Computed values

compound, symmetry, case, theory, remark, result
Tl2SBr2Cl4, I4/mmm, -, r2SCAN, -, formation energy per atom -0.7 eV/atom
SrHg3Ga, I4mm, -, HSE06, -, theoretical energy band gap 0.0 eV
ordered Cs0.5K0.5CuCdS2, Cmm2, -, BEEF-vdW, doubtful, hole eff. mass (directional harmonic avg.) 1.444 m_0
InGaSe2Te, Cm, "-2.25% equibiaxial strain in (001), other strain components zero", r2SCAN+D3(BJ), -, mean distance to the closest neighbouring atom 2.536 Å; minimum first-shell distance around Ga 2.320 Å; distance from gallium to the furthest atom in its first coordination sphere 2.617 Å